Q: What does r2SCAN give for a substitutional vanadium impurity at the magnesium site in rutile MgF$_{2}$ in No. 136?
A: The V–F nearest-neighbour bond length for charge +1 is 1.94 Å, the V displacement from the ideal lattice site, charge state +1 is 0.00 Å, the V–F nearest-neighbour bond length for charge 0 is 2.06 Å and the V displacement from the ideal lattice site, charge state 0 is 0.00 Å.